Sn2Si3CGe4 (Cm, #8) by PBEsol → average distance between each Si atom and its closest neighbour 2.136 Å, average distance between each Sn atom and its closest neighbour 2.409 Å